{"compound": "monoclinic HfO2", "space_group": "P21/c", "system": "Mg on Hf's site next to Mg on Hf's site, charge -2", "method": "r²SCAN", "remark": "such values missed their lab check", "initial-state O 1s core-level shift ΔEB with respect to the perfect crystal for the atom at 1.2 Å from the defect centre [eV]": -1.20, "initial-state O 1s core-level shift ΔEB with respect to the perfect crystal for the atom at 1.9 Å from the defect centre [eV]": 1.60, "initial-state O 1s core-level shift ΔEB with respect to the perfect crystal for the atom at 2.4 Å from the defect centre [eV]": -0.91, "initial-state O 1s core-level shift ΔEB with respect to the perfect crystal for the atom at 2.7 Å from the defect centre [eV]": -0.82, "initial-state O 1s core-level shift ΔEB with respect to the perfect crystal for the atom at 2.9 Å from the defect centre [eV]": -0.76, "oxygen 1s initial-state core-level shift (CLS) in binding energy with respect to the pristine crystal, for the one atom with the lower value among 2 inequivalent types 3.0 Å from the center of the defect [eV]": -0.77}
{"compound": "ordered Hf0.5Zr0.5O2", "space_group": "Pc", "system": "Ga(Hf)-Ga(Hf) associate, polar orthorhombic phase, Hf and Zr in alternate (001) planes, charge -2", "method": "r²SCAN", "remark": "such values missed their lab check", "initial-state O 1s core-level shift ΔEB with respect to the perfect crystal for the atom at 1.1 Å from the defect centre [eV]": -0.50, "initial-state O 1s core-level shift ΔEB with respect to the perfect crystal for the atom at 1.6 Å from the defect centre [eV]": -0.92, "oxygen 1s initial-state core-level shift (CLS) in binding energy with respect to the pristine crystal, for the one atom with the lower value among 2 inequivalent types 2.5 Å from the center of the defect [eV]": -0.50, "initial-state ΔEB(O 1s) w.r.t. perfect crystal (one atom at r = 2.5 Å from defect center, higher-valued of 2 site types at this r) [eV]": -0.39, "initial-state O 1s core-level shift ΔEB with respect to the perfect crystal for the atom at 2.8 Å from the defect centre [eV]": -0.45, "oxygen 1s initial-state core-level shift (CLS) in binding energy with respect to the pristine crystal, for the one atom with the lower value among 2 inequivalent types 2.9 Å from the center of the defect [eV]": -0.35}
{"compound": "monoclinic ZrO2", "space_group": "P21/c", "system": "Sr on Zr's site next to a vacancy of O, charge -2, on the O site with 3 Zr at 2.05 to 2.16 Å", "method": "r²SCAN", "remark": "such values missed their lab check", "oxygen 1s initial-state core-level shift (CLS) in binding energy with respect to the pristine crystal, for the one atom with the lower value among 2 inequivalent types 3.3 Å from the center of the defect [eV]": -0.77, "initial-state ΔEB(O 1s) w.r.t. perfect crystal (one atom at r = 3.3 Å from defect center, higher-valued of 2 site types at this r) [eV]": -0.30, "initial-state O 1s core-level shift ΔEB with respect to the perfect crystal for the atom at 3.4 Å from the defect centre [eV]": -0.73, "initial-state O 1s core-level shift ΔEB with respect to the perfect crystal for the atom at 3.5 Å from the defect centre [eV]": -0.21, "initial-state O 1s core-level shift ΔEB with respect to the perfect crystal for the atom at 3.9 Å from the defect centre [eV]": -0.22}
{"compound": "cubic Y2O3", "space_group": "Ia-3", "system": "Hf on Y's site next to Hf on Y's site, charge 0, on the Y site with 6 O at 2.25 to 2.33 Å", "method": "r²SCAN", "remark": "such values missed their lab check", "initial-state O 1s core-level shift ΔEB with respect to the perfect crystal for the atom at 1.3 Å from the defect centre [eV]": -0.04, "initial-state chemical shift of the O 1s binding energy with respect to the defect-free host, averaged over 2 atoms located 2.6 Å from the center of the defect [eV]": 0.26, "initial-state O 1s core-level shift ΔEB with respect to the perfect crystal for the atom at 2.7 Å from the defect centre [eV]": 0.32, "oxygen 1s initial-state core-level shift (CLS) in binding energy with respect to the pristine crystal, for the one atom with the lower value among 2 inequivalent types 2.8 Å from the center of the defect [eV]": 0.09, "initial-state ΔEB(O 1s) w.r.t. perfect crystal (one atom at r = 2.8 Å from defect center, higher-valued of 2 site types at this r) [eV]": 0.37, "initial-state chemical shift of the O 1s binding energy with respect to the defect-free host, averaged over 2 atoms located 3.1 Å from the center of the defect [eV]": 0.30}